Within r²SCAN, O at a vacancy trap on the C sublattice of C1 Mo2 (space group Pbcn) (remark: not checked against measurements; the lowest interstitial has a host atom off its site, which may take a high barrier to reach; in the undisturbed crystal it would dissolve less, bind to vacancies more strongly and perhaps move faster) is found to have a log10 of the vacancies per host atom needed to trap half of the O (100 °C) of -18.8, a log10 of the vacancies per host atom needed to trap half of the O (400 °C) of -10.6 and a log10 of the vacancies per host atom needed to trap half of the O (800 °C) of -6.8.